Calculated properties

Crystal & Space group & Case & Theory & Remark & Result \\
\hline
Co3 Rh2 & I4/mmm, #139 & at 6 GPa & LDA & - & average DOS within approximately ±0.2 eV of the Fermi level 1.388 states/eV per atom; spin polarisation in the vicinity of the Fermi level -13.65 %; largest local spin magnetic moment μ_spin 1.540 μ_B \\
CoRu6 & R-3m & - & vdW-DF2 & doubtful: it includes the strain energy of another functional's geometry & formation energy per atom 0.27 eV/atom \\
Ag1 Cu1 Pd1 S4 & Imma, #74 & - & PBEsol & - & average DOS within approximately ±0.4 eV of the Fermi level 0.526 states/eV per atom \\
Al3 Ga1 Sc2 & R-3m, #166 & - & PBEsol & - & wavenumber of the lowest-lying optical phonon at the Brillouin zone centre (negative if imaginary) 111.6 cm-1 \\
Ba1 Co2 Ge1 & P63/mmc, #194 & at 6 GPa & TM & - & calculated E_gap 0.00 eV \\
Cu1 Pt1 W1 & I4mm, #107 & - & PET-OMat-S (machine-learned potential) & - & wavenumber of the lowest-lying optical phonon at the Brillouin zone centre (negative if imaginary) 138.9 cm-1 \\
C3 Si2 & C2/m, #12 & ε_[100] = +1%, uniaxial & GFN1-xTB (tight binding) & - & conduction-band effective mass 0.82 m0 \\
In4 O11 Ta2 & P-1, #2 & - & SevenNet-0 (machine-learned potential) & - & volume 13.1 A^3/atom \\